Ba2Ag3US6 [#12] | r2SCAN+rVV10 | VBM-referenced center of mass of the occupied U 5f partial DOS: -0.93 eV | number of electrons in occupied 3p states per S atom: 4.9 | VBM-referenced center of mass of the occupied S 3p partial DOS: -2.51 eV
Y3Mg3Pt2Au [#189] | r²SCAN | bulk resistivity times mean free path along the axis where the product is largest: 27.6 ×10⁻¹⁶ Ω m²
Rb2Pt3US6 [#69] | r2SCAN shifted to the HSE06 gap | calculated absorption threshold measured from the band-gap energy: 0.06 eV | absorption threshold for vertical transitions at α = 10 μm⁻¹: 3.36 eV | direct contribution to the absorption coefficient at 589 nm: 0.00 per μm | theoretical maximum power conversion efficiency of a 0.5 μm thick solar cell from direct absorption: 14.7 %
Ra2Cu2CmNbO8 [#123] | r2SCAN+U | number of electrons in occupied 4d states per Nb atom: 2.6 | VBM-referenced center of mass of the occupied Nb 4d partial DOS: -4.74 eV | number of electrons in occupied 2p states per O atom: 5.1 | VBM-referenced center of mass of the occupied O 2p partial DOS: -3.05 eV
AgIrBr6 [#12] | r2SCAN+rVV10 | real part ε1 of the complex permittivity for 633 nm light: 2.3 | imaginary part of the dielectric function at 633 nm: 1.3
Ca6PN2Br3 [#12] | r2SCAN shifted to the HSE06 gap | n∞: 2.17 | high-frequency relative permittivity: 4.73 | optical constant n at 589 nm: 2.30 | long-wavelength birefringence: 0.004 | birefringence at 589 nm: 0.024 | Abbe number: 11
SrPtSn2Ge [I4mm] | r²SCAN | mean Bader charge on strontium atoms: 1.43 e | mean Bader charge on platinum atoms: -1.38 e | mean Bader charge on tin atoms: 0.19 e | mean Bader charge on germanium atoms: -0.44 e
Tl2CaUSe4 [#10] | r2SCAN+rVV10 shifted to the HSE06 gap | n(589 nm) at 40° from the a axis: 2.66 | b-axis refractive index at 589 nm: 2.78 | refractive index (589 nm, 23° from c): 2.78